[r2SCAN meta-GGA] amorphous In-Ga-Zn oxide (In:Ga:Zn = 1:3:2), Zn atom (bonded to 4 O at 1.89 to 2.01 Å), defect-free, quenched sample 5 (remark: such values missed their lab check; a learned potential made the glass): ⁶⁷Zn NMR quadrupolar coupling parameter C_Q = 18.6 MHz, EFG asymmetry parameter η = 0.61
[r2SCAN meta-GGA] W-doped Σ19 (116)[1-10] symmetric tilt grain boundary in bcc Mo, Mo substitutional site, 2.6 Å off the boundary plane, 1 solute/0.61 nm² (remark: this method missed its lab check): energy of the segregated solute minus that of the solute on a substitutional site in bulk Mo = 0.01 eV
[RPBE//rev-vdW-DF2] bond scission of adsorbed CH3CHO that gives CH3CO* and H* on ruthenium (0001) (remark: not checked against measurements): energy change of the surface reaction, each species adsorbed on its own = -0.68 eV
[HSE06 hybrid DFT] monoclinic indium gallium zinc oxide (P2/m), zinc vacancy defect, Ga and Zn ordered in rows, charge +1, spin 1/2, about C1 symmetry, nucleus: Ga with 5 O at 1.86 to 2.07 Å, 2.88 Å from the atom with the most spin (remark: the state is in doubt; the isotropic part lacks core polarization): gallium-69 hyperfine parameter along the principal axis of weakest coupling = -29.8 MHz, ⁶⁹Ga A-tensor eigenvalue of intermediate magnitude = -31.0 MHz, principal value of A(⁶⁹Ga) with the greatest magnitude = -31.9 MHz
[DFT (PBEsol)] orthorhombic LiLaGe2 (Pnma), after r2SCAN structural relaxation, unit cell with b < a < c: average carrier speed at the Fermi level = 3.88 ×10⁵ m/s
[r2SCAN+rVV10] Si(100)-p(2×2) (clean, buckled dimers), F atom (bonded to C, and to Si of the surface) of intact adsorbed CH3F, surface coverage 0.85 nm⁻²: bonded F–C distance = 1.46 Å, d(F–Si_surf) = 2.03 Å, vertical position with respect to the top non-H surface atom prior to adsorption = 1.3 Å
[transition-state theory on HSE06-D3(BJ)//r2SCAN+rVV10 (no better than guessing on published processes)] bare Si(100), with buckled dimers (p(2×2)) versus amorphous SiO2 with 4.1 OH per nm², initial uptake of SiCl4 with no inhibitor, precursor at 10 Pa (remark: r2SCAN+rVV10 missed its lab check on sticking probabilities; first steps on ideal surfaces, not a film's selectivity; one patch of a glass that a learned potential made; the reference surface relaxed to a lower form; the slab has a lower form; this approach missed its lab check on selectivity; uptake on bare Si may be too low): number of orders of magnitude by which the uptake rate on bare Si exceeds that on SiO2 at 400 °C = 6.7, number of orders of magnitude by which the uptake rate on bare Si exceeds that on SiO2 at 500 °C = 6.1, number of orders of magnitude by which the uptake rate on bare Si exceeds that on SiO2 at 600 °C = 5.5
[transition-state theory on optB88-vdW//r2SCAN+rVV10] amorphous HfO2 with 6.7 OH per nm², reaction O-[C6H11]* + HfCl4 → O-HfCl3* + [C6H11]Cl at a full inhibitor layer of 3-hexyne (bound by hexyne + H* → C6H11*; 2.5 per nm²), less one molecule per cell,, 1.19 nm² cell, gas at 10 Pa (remark: not checked against measurements; one patch of a glass that a learned potential made; with estimated vibrations): log10 of the first-order rate constant for reaction of the adsorbed species, in s⁻¹, at 250 °C = -2.9
[optB88-vdW//rev-vdW-DF2] CH2CHCHCH2* on Rh(111) (remark: the same calculation in rev-vdW-DF2 missed its lab check): adsorption energy, with more negative values meaning stronger binding = -2.23 eV, E_f (vs. CH4(g), H2(g)) = 2.47 eV
[HSE06-D3(BJ)//r2SCAN+rVV10] β-phase Si3N4(0001) with mixed surface termination, 6.0 NH2 plus 6.0 NH per nm², etch step (*N)2(*NH)Si(NH2) + H2O(g) → (*N)2Si(NH2)(OH)···*NH2 (H2O adding across the Si-N back bond (to *NH)), surface unit cell of 1.50 nm² (remark: not checked against measurements): E_ads of the reactant prior to reaction (more negative = stronger binding) = -0.41 eV, reaction energy from the separated reactants to the product = 1.00 eV
[rev-vdW-DF2//r2SCAN+rVV10] bare TiN(100) surface, full inhibitor layer of butylsilane (bound by SiH3(nBu) → SiC4H11* + ½ H2), 5.6 molecules per nm² in a 1.78 nm² surface cell (remark: r2SCAN+rVV10 missed its lab check on layers' densities and losses; its electronic state is in doubt; the full layer is unfavourable at 200 °C and 100 Pa): mean ΔE_r per molecule = -0.41 eV, reaction energy for refilling the vacancy left by the most weakly bound molecule = -0.28 eV
[PBE0-D3(BJ) on r2SCAN+rVV10 geometries] AlN in non-crystalline form, one Ar atom, min.-energy site, 1 cell, d(center–nearest atom) = 2.49 Å in pristine glass, min. contact d(Ar···Al) = 2.58 Å (remark: not checked against measurements; a learned potential made the glass): incorporation energy relative to the isolated gas species (negative if bound) = 1.49 eV
[r2SCAN+rVV10//rev-vdW-DF2] the reaction HI* + O* → OH* + I* on Al-terminated γ-TiAl(110) (remark: the same calculation in rev-vdW-DF2 missed its lab check; the slab's lower magnetic state isn't used): activation energy relative to the separately adsorbed reactants = 0.09 eV
[rev-vdW-DF2//r2SCAN+rVV10] otherwise H-covered 4H-SiC(0001), reaction CH3Cl(g) → CH3* + Cl* (dissociative adsorption) at two neighbouring top atoms (bare Si and bare Si), 0.98 nm² cell (remark: not checked against measurements; its electronic state is in doubt): adsorption energy before reaction, E(adsorbed) − E(separated) = -0.50 eV, reaction energy relative to the separated reactants = -4.74 eV
[DFT (PBEsol)] diffusion of the pair of substitutional Cl and a vacancy on Ni sites along the Σ3 (111)[1-10] symmetric tilt grain boundary in CsCl-type NiAl (remark: not checked against measurements): defect segregation energy with respect to bulk NiAl (negative = bound) = -2.18 eV
[RPBE] Σ99(557)[1-10] symmetric tilt GB in fcc Au (remark: not checked against measurements; a lower structure may exist; the work of separation may be too high; may depend on the cell's size): separation energy = 0.90 J/m2